DFT results

orthorhombic BaLaAuTeS₂ (Cmcm) by HSE06 -> calculated smallest direct band-gap energy Eg,dir 1.72 eV, calculated band gap including spin-orbit coupling 1.65 eV, calculated direct band gap with SOC 1.67 eV
triclinic SbPS₄ (P1̄) by HSE06 -> calculated smallest direct band-gap energy Eg,dir 2.75 eV, calculated band gap including spin-orbit coupling 2.69 eV, calculated direct band gap with SOC 2.69 eV
triclinic C₁₂H₉ClFNO₃ (P1̄) by HSE06 -> calculated smallest direct band-gap energy Eg,dir 3.62 eV, calculated band gap including spin-orbit coupling 3.48 eV
tetragonal PtCrSbO₆ (P4₂nm) by HSE06 -> calculated smallest direct band-gap energy Eg,dir 2.93 eV, calculated band gap including spin-orbit coupling 2.89 eV
cubic Ba₂SrRhO₆ (Fm3̄m) by r2SCAN -> calculated smallest direct band-gap energy Eg,dir 0.45 eV
Sr(BF4)2 (C2/m) by HSE06 -> calculated smallest direct band-gap energy Eg,dir 10.88 eV, calculated band gap including spin-orbit coupling 10.81 eV
orthorhombic Mg(OH)F (P2₁2₁2₁) by HSE06 -> calculated smallest direct band-gap energy Eg,dir 7.74 eV, calculated band gap including spin-orbit coupling 7.70 eV
monoclinic Ca₂YNbO₆ (P2₁/c) by HSE06 -> calculated smallest direct band-gap energy Eg,dir 5.11 eV, calculated band gap including spin-orbit coupling 5.03 eV
rhombohedral Rb₂HgSnBr₆ (R3̄) by HSE06 -> calculated smallest direct band-gap energy Eg,dir 1.84 eV, calculated band gap including spin-orbit coupling 1.03 eV, calculated direct band gap with SOC 1.82 eV
monoclinic Ba₂AmMoO₆ (C2/m) by HSE06 -> calculated smallest direct band-gap energy Eg,dir 1.26 eV
monoclinic C₉H₆O₃W (P2₁/m) by r2SCAN+rVV10 -> calculated smallest direct band-gap energy Eg,dir 2.96 eV, calculated band gap including spin-orbit coupling 2.84 eV
monoclinic SrLaCoRuO₆ (Pc) by r2SCAN+U -> calculated smallest direct band-gap energy Eg,dir 1.29 eV
trigonal WMoTe₂Se₂ (P3m1) by HSE06 -> calculated smallest direct band-gap energy Eg,dir 0.63 eV, calculated band gap including spin-orbit coupling 0.33 eV, calculated direct band gap with SOC 0.33 eV
monoclinic BaSr(CN₂)Br₂ (Cm) by HSE06 -> calculated smallest direct band-gap energy Eg,dir 5.38 eV, calculated band gap including spin-orbit coupling 5.04 eV
triclinic FrP₁₅ (P1̄) by r2SCAN+rVV10 -> calculated smallest direct band-gap energy Eg,dir 1.61 eV, calculated band gap including spin-orbit coupling 1.49 eV, calculated direct band gap with SOC 1.61 eV
monoclinic Bi₂InO₄F (C2/m) by HSE06 -> calculated smallest direct band-gap energy Eg,dir 3.45 eV, calculated band gap including spin-orbit coupling 3.16 eV, calculated direct band gap with SOC 3.22 eV
orthorhombic Zr(SeO₄)₂ (Pnma) by HSE06 -> calculated smallest direct band-gap energy Eg,dir 4.88 eV, calculated band gap including spin-orbit coupling 4.88 eV
triclinic AgRh(PO₄)₂ (P1̄) by HSE06 -> calculated smallest direct band-gap energy Eg,dir 1.10 eV
triclinic Li₂Pu₂Br₇ (P1̄) by HSE06 -> calculated smallest direct band-gap energy Eg,dir 0.69 eV
UAmO4 (R-3m) by HSE06 -> calculated smallest direct band-gap energy Eg,dir 2.44 eV
rhombohedral Rb₂ZnU₃S₈ (R3m) by HSE06 -> calculated smallest direct band-gap energy Eg,dir 2.28 eV
trigonal CaMg₂P₂ (P3̄m1) by HSE06 -> calculated smallest direct band-gap energy Eg,dir 3.19 eV, calculated band gap including spin-orbit coupling 2.09 eV
rhombohedral NbW₂Se₂S₄ (R3m) by HSE06 -> calculated smallest direct band-gap energy Eg,dir 0.11 eV
monoclinic NaZrBr₄ (P2/m) by HSE06 -> calculated smallest direct band-gap energy Eg,dir 1.57 eV